Calculated properties

HfNi2Si2 (I4/mmm), Cd substituting for Hf, 1 in 5 / OFR2 (remark: doubtful: it includes the strain energy of another functional's geometry) / substitution energy: 3.5 eV